Calculated properties

Zn substituting for Pt (5-fold site) in GaPt2CaSi (space group Cmme) (substituted fraction x = 1/12) was studied in DFT-HSE06 (remark: doubtful: it includes the strain energy of another functional's geometry), where its ΔE_sub equals 1.5 eV.

When undoped PbS (Fm-3m) is measured, the band gap is 0.41 eV (direct). Within DFT-HSE06, I substituting for S in galena (PbS) (space group Fm-3m) (substituted fraction x = 1/16) is found to have a calculated largest eigenvalue gap in the neighborhood of the Fermi level of 0.743 eV and a calculated E_LUMO − E_HOMO of 0.000 eV.

Within DSH, Sr2MoO5 (space group C2/m) is found to have a calculated largest eigenvalue gap in the neighborhood of the Fermi level of 6.060 eV and a calculated E_LUMO − E_HOMO of 6.060 eV.

Cd3S2O (space group Cc) was studied in MACE-MPA-0 (machine-learned potential), where its V/N equals 23 Å^3/atom.

Within DFT-r2SCAN, a neutral missing Ta atom (site 3 of 3) in Mo6Ta5Zr (space group C2/m) (24-site supercell) is found to have a mean density of states in a window of roughly ±0.4 eV centred on EF of 0.960 states/eV per atom.

Within evGW@r²SCAN, AlInSe3 (space group Cmc21) is found to have a calculated largest eigenvalue gap in the neighborhood of the Fermi level of 2.208 eV and a calculated E_LUMO − E_HOMO of 2.208 eV.

Within DFT (LDA), HfTe (space group P-6m2) is found to have a mean density of states in a window of roughly ±0.2 eV centred on EF of 0.135 states/eV per atom.

Within r²SCAN+rVV10+SOC, PdTa2 (space group Fmmm) is found to have a mean density of states in a window of roughly ±0.4 eV centred on EF of 0.759 states/eV per atom.